Computed values

Calculations on the Ru/o-HfO$_2$/Ru stack in short circuit ((111)-oriented Pca2_1 film, (0001)-oriented metal) (6 cation planes thick, hcp Ru strained to fit the film, abrupt single-domain model, polarization counted from cubic fluorite, polarized from bottom to top, with one O vacancy in the outermost layer at the bottom interface, one per 45 Å², neutral cell) with r2SCAN+rVV10 (remark: not checked against measurements) yield a distance from the removed atom's site to the nearest ruthenium after ionic relaxation of 1.78 Å, a distance from the removed atom's site to the nearest oxygen after ionic relaxation of 2.19 Å and a distance from the removed atom's site to the nearest hafnium after ionic relaxation of 2.02 Å.